Calculated properties

[ωB97X-D3(BJ)] gaseous SeH(SiH3), name: hydrido(silyl)selenium: zero point energy (ZPE) = 0.906 eV, lowest harmonic vibrational wavenumber = 172 cm-1, highest harmonic vibrational frequency = 2490 cm-1
[ωB97X-D3(BJ)] gaseous ZnEt(NEtMe)⁻, doublet, anion of: ethyl(ethylmethylamido)zinc (remark: the ion is at best metastable): zero point energy (ZPE) = 4.699 eV